First-principles data

Calculations on Pd$_7$Sn in Fm-3m, no. 225 with LDA yield a density of electronic states g(E) within roughly 0.2 eV on either side of the Fermi level of 1.178 states/eV per atom.
Calculations on Na$_3$AgBr$_3$I in Cm, no. 8 with PBEsol (remark: doubtful) yield a directionally averaged hole effective mass (harmonic mean) of 2.989 m0.
Calculations on VB3 in R-3m (on the lattice of WB3) with PBEsol yield a lowest Γ-point phonon frequency excluding acoustic modes (imaginary reported as negative) of 238.0 cm⁻¹.
Calculations on Ta3Fe in P4/mmm with LDA yield a theoretical energy band gap of 0.00 eV.